Relaxed structures from a DFT study of the aqueous cleavage of the Ga-As bond of Ga(OH)2(H2O)-AsH2 (a cluster model of GaAs) by acid hydrolysis with H3O⁺; 4 further explicit waters, hydrolysis

They can include metastable forms and fragments. Learned potentials proposed many of the starting structures.

The products' complex (1 As, 1 Ga, 17 H and 8 O atoms, charge +1, singlet), relaxed in B3LYP-D4 in a continuum of water:
27
pbc="F F F"
O 1.71 -2.174 1.698
Ga 1.145 -1.117 0.31
O 0.966 -1.554 -1.479
O -0.788 -1.654 0.648
As -2.094 1.104 2.512
O 3.108 -0.318 -0.083
O 0.575 2.298 -1.264
O -0.575 0.277 -2.641
O 0.782 0.745 0.78
O -2.507 -0.341 -0.826
H 2.664 -2.09 1.842
H 1.818 -1.556 -1.941
H -1.476 -1.148 0.103
H -1.06 -1.558 1.576
H -2.452 1.934 3.736
H -2.733 -0.171 3.04
H 3.488 0.174 0.665
H 3.776 -0.982 -0.323
H -3.323 1.525 1.72
H 0.177 1.661 -1.912
H 1.436 2.544 -1.636
H 0.021 -0.455 -2.308
H -0.659 0.158 -3.599
H 0.733 1.389 -0.013
H -0.042 0.878 1.309
H -1.919 -0.034 -1.56
H -2.771 0.464 -0.353
